First-principles data

| Compound | Case | Method | Remark | Result |
|---|---|---|---|---|
| a-InGaZnO$_{4}$ (low density, 5.24 g/cc) | Ga atom (neighbours O at 1.83, 1.83 and 1.87 Å; H at 1.62 Å; nearest metal Ga at 3.03 Å; 1.62 Å from the defect) at an O vacancy holding one H (charge -1; as H on metal; the missing O was bonded to 2 In and 1 Ga; nearest metals Ga at 1.8 Å, In at 2.2 Å, In at 2.5 Å, Ga at 3.2 Å and In at 3.5 Å) | r2SCAN meta-GGA | such values missed their lab check; a learned potential made the glass; metals trap two of the electrons, and in HSE06 such forms are almost never as stable as charge +1; includes a lasting rearrangement of the glass | gallium-71 quadrupolar coupling C_Q 9.9 MHz; electric-field-gradient (EFG) asymmetry η 0.33 |
| methylated a-SiO$_{2}$ representing SiOCH, with surface densities of 2.8 nm⁻² for Si-CH$_{3}$ and 1.4 nm⁻² for OH | reaction C5H9O2* + H* → tBuCOOH at a full inhibitor layer of pivalic acid (bound by tBuCOOH + OH* → C5H9O2* + H2O; 0.7 per nm²), surface cell area 1.45 nm² | r2SCAN+rVV10 | one patch of a glass that a learned potential made; the saddle may be that of another motion; the slab may have a lower form | Bader charge on the reacting Si atom in the transition state 3.33 e; Bader charge on the reacting H atom in the transition state 0.60 e |
| CHOH adsorbed on Mo(110) precovered with 6.2 O per nm² | 1.12 nm² cell | rev-vdW-DF2 | - | net charge of the adsorbed species by Bader analysis -0.71 e; adsorption-induced work function change -0.48 eV; largest harmonic frequency of the adsorbed species 3463 1/cm |
| chlorine-covered 2×1 silicon (001) surface | band of the Ge-Cl stretch of Cl bonded to Ge (one mode per cell) at the reacting site before the step H(g) + Cl* → HCl(g) (at a surface Ge atom next to Si), 2.4 nm² surface cell | rev-vdW-DF2 | not checked against measurements | out-of-plane IR intensity per cell 7.6 km/mol |
| loss of one H atom from adsorbed SiHCl$_{3}$ to the Ru(0001) surface, leaving SiCl$_{3}$* and H* | - | optB88-vdW//rev-vdW-DF2 | the same calculation in rev-vdW-DF2 missed its lab check; it probably has a faster way to split; the saddle is mainly another motion than the bond's breaking | intrinsic activation energy of the surface step, from the adsorbed reactant 0.10 eV; transition-state energy relative to the gas-phase reactant -0.50 eV |
| amorphous HfO$_{2}$ with 6.7 OH/nm² | reaction O-[C4H12NSi]* + HfI4 → O-HfI3* + [C4H12NSi]I at a full inhibitor layer of bis(dimethylamino)dimethylsilane (bound by SiMe2(NMe2)2 + H* → SiC4H12N* + C2H7N; 1.7 per nm²), surface cell area 1.19 nm² | r2SCAN+rVV10 | not checked against measurements; an unconfirmed saddle; one patch of a glass that a learned potential made | energy of the transition state with respect to the separated reactants 1.30 eV; E$_{a}$ from the adsorbed state 1.91 eV |